DFT results

With r²SCAN, we obtain for ZnInGaO4 in Cmcm a specific isochoric heat capacity c$_{v}$ at T = 298 K of 0.431 J/(g K).